| crystal | space group | theory | density of states within about 0.2 eV of the Fermi level [states/eV per atom] |
|---|---|---|---|
| Ti2SnN | P63/mmc | HSE12s | 0.523 |